Computed values

| compound | symmetry | theory | result |
|---|---|---|---|
| Al3FeGe2La3 | P-62m, no. 189 | DFT (r2SCAN) | average QTAIM atomic volume of La 22.7 Å3; average QTAIM atomic volume of Fe 21.6 Å3; average QTAIM atomic volume of Al 18.2 Å3; average QTAIM atomic volume of Ge 29.2 Å3 |
| C17H14O8 | P-1 | r2SCAN+rVV10 | average QTAIM atomic volume of C 8.6 Å3; average QTAIM atomic volume of H 5.9 Å3; average QTAIM atomic volume of O 15.3 Å3 |